Simulation summary

LaYCr2O8 (space group I-4m2) / r²SCAN+U / Curie point temperature 36 K / T_MF 58 K / Weiss temperature 57 K / magnon energy bandwidth 72 meV / quadratic spin-wave dispersion coefficient 68 meV Å² / exchange stiffness constant 0.32 pJ/m
Bi2Cu5B4O14 (space group P-1) / DFT (r2SCAN) / Curie point temperature 36 K / T_MF 74 K / Weiss temperature 7.6 K / magnon energy bandwidth 79 meV / quadratic spin-wave dispersion coefficient 228 meV Å² / exchange stiffness constant 0.31 pJ/m